First-principles data

RPBE ΔSCF on r²SCAN+rVV10 geometries gives a surface Cu atom (bonded to 9 Cu, and to O of the adsorbate; 0.1 Å above the adsorbate-free surface's top heavy atom) beside intact adsorbed tBuCOOH on clean Cu(111) (θ = 1.14 nm⁻²) (remark: its lab check passed, but had no case like this) a Cu 2p3/2 BE (vs. E_F, one-point calibration to experiment) of 932.47 eV and a Cu 2p3/2 CLS relative to the substrate component of -0.34 eV.